GeSi2O6 (C2), Ga substituting for Si, 1 in 8
functional: vdW-DF2
remark: doubtful: it includes the strain energy of another functional's geometry
ΔE_sub: 5.20 eV